Simulation summary

In experiments on unstrained OSn (P4/nmm), the density is 6.45 g/cm³ (given as specific gravity). In experiments on unstrained OSn (litharge type (B10), P4/nmm), a = 3.802, c = 4.836 Å (299 K).
Task: estimate the rVV10 result for alpha-OSn (+2% biaxial strain in the (001) plane).
Answer: unit-cell parameter a 3.968 Å, c 4.851 Å, ρ 5.857 g/cc, mean nearest-neighbor separation 2.287 Å, shortest bond length from O to its first coordination sphere 2.287 Å and longest O–X distance (X = first-shell neighbor) 2.287 Å